* GaInAs2 in P3m1, Ga_As⁰ (next to 1 Ga and 3 In), relative to the pure elements, supercell of 32 atoms: MACE-MPA-0+D3(BJ) (machine-learned potential) E_form 1.22 eV
* Ag2Ba2CS in P-6m2, S_i⁰, relative to the pure elements, supercell of 24 atoms: PBEsol E_form 2.58 eV
* AgCu4Al5 in Cm, neutral Al-on-Cu antisite (next to 7 Al and 4 Cu), 30-atom cell, from the pure elements: PET-OMAD-S (machine-learned potential) E_form 1.02 eV
* Al2Cu in Pmmm, neutral Al vacancy (next to 8 Al and 4 Cu), 36-atom cell, Al-rich: PBEsol E_form 0.74 eV